First-principles data

adsorbed C2 on Al/Rh-terminated RhAl(110) | r²SCAN+rVV10//rev-vdW-DF2 (remark: the same calculation in rev-vdW-DF2 missed its lab check) | energy of formation from CH4(g) and H2(g) 3.96 eV
interstitial oxygen near the interface between amorphous HfO2 and the underlying amorphous InGaZnO4, 0.5 Å into the amorphous HfO2 from interface 1, bonded to 1 O + 1 Zn at charge +2, bonded to 1 Hf + 1 In + 1 Zn at charge -2, Fermi level at the VBM of amorphous InGaZnO4, against O2 molecules | r²SCAN (remark: one site in one model; not checked against measurements) | defect formation energy in charge state 0 0.35 eV
Cl_i in low-density a-InGaZnO4 (ρ = 5.53 g/cm³), site average, EF at the conduction-band edge, referenced to ½Cl2 | HSE (remark: a learned potential made the glass; not checked against measurements) | formation energy in charge state -1 -1.06 eV
atomic Si adsorbed on Mo/Si-terminated tetragonal MoSi2(110) | r²SCAN+rVV10//rev-vdW-DF2 (remark: the same calculation in rev-vdW-DF2 missed its lab check) | energy of formation from SiH4(g) and H2(g) -0.49 eV
V_N near the Si3N4/GaN interface on the polar faces of GaN, 3.9 Å into the GaN from interface 1, the Ga face, (0001), of GaN against Si3N4, at a site bonded to 4 Ga, Fermi level at the VBM of GaN, against N2 molecules | r²SCAN (remark: one site in one model; not checked against measurements) | defect formation energy in charge state +3 1.94 eV | defect formation energy in charge state +2 1.87 eV | defect formation energy in charge state +1 1.78 eV | defect formation energy in charge state 0 3.94 eV | defect formation energy in charge state -1 6.45 eV
PF adsorbed on Ir(111) | RPBE//rev-vdW-DF2 (remark: the same calculation in rev-vdW-DF2 missed its lab check) | formation energy taking HF(g), PH3(g) and H2(g) as reference states -2.05 eV
COOH adsorbed on Mo(321) | r²SCAN+rVV10//rev-vdW-DF2 (remark: the same calculation in rev-vdW-DF2 missed its lab check) | formation energy taking H2O(g), CH4(g) and H2(g) as reference states 0.41 eV
Co(acac) adsorbed on Si-terminated CoSi2(111), acac: acetylacetonate | RPBE//rev-vdW-DF2 (remark: the same calculation in rev-vdW-DF2 missed its lab check) | E_f (vs. Co(s), CH4(g), H2O(g), H2(g)) 6.06 eV
Ta(NH2)Br5(ads) on nitrogen-terminated ε-TaN(10-11) | rev-vdW-DF2 (remark: this method missed its lab check; some starts fell apart, so it may be short-lived) | E_f (vs. Ta(s), HBr(g), NH3(g), H2(g)) -7.89 eV
adsorbed CH3CCHC on Ni/Si-terminated NiSi(111) | RPBE//rev-vdW-DF2 (remark: the same calculation in rev-vdW-DF2 missed its lab check) | energy of formation from CH4(g) and H2(g) 4.98 eV
cyclo[C(C(C)(CH2))CCC(CH3)(O)CHCH] adsorbed on Ru(10-11) | optB88-vdW//rev-vdW-DF2 (remark: the same calculation in rev-vdW-DF2 missed its lab check) | formation energy taking CH4(g), H2O(g) and H2(g) as reference states 8.95 eV
a-InGaZnO (In:Ga:Zn = 1:2:1) with one O atom replaced by F, O site, original bond lengths 1.86 Å (Ga), 2.06 Å (In), 2.16 Å (In), Fermi energy at the CBM, relative to ½F2 and ½O2 | HSE06 (relaxed in HSE06) (remark: a learned potential made the glass; not checked against measurements; one site in one model; may include the glass's own relaxation; the ion has left its site, so it's more like an interstitial near a neutral vacancy) | formation energy in charge state -1 -0.07 eV